First-principles data

formula, space group, system, theory, remark, result
rhombohedral In₃Te, R3̄m, "(112̄0) face, 8.2 Å thick", r2SCAN+SOC, -, computed E_gap 0.00 eV
monoclinic MgSn₄ZnO₆, Cm, "two-dimensional structure, layer number N = 1", HISS, -, average electron effective mass 0.85 m0
U3WN8, Pm-3m, -, r²SCAN, -, average electron effective mass 0.94 m0
rhombohedral Lu₂C₃N₆, R32, "germanium substituting for nitrogen, substituted fraction x = 1/18", vdW-DF2, doubtful: it includes the strain energy of another functional's geometry, substitution energy 3.98 eV